Crystal & Space group & Method & Result \\
\hline
Cl$_{6}$KMgSc & P$\bar{3}$1c & r²SCAN+rVV10 & Sc–Cl nearest-neighbor distance 2.49 Å; Mg–Cl nearest-neighbor distance 2.50 Å; K–Cl nearest-neighbor distance 3.08 Å \\
AuMg$_{5}$Zn$_{4}$ & P4/mmm & r2SCAN meta-GGA & Mg–Au nearest-neighbor distance 2.81 Å; Mg–Zn nearest-neighbor distance 2.83 Å \\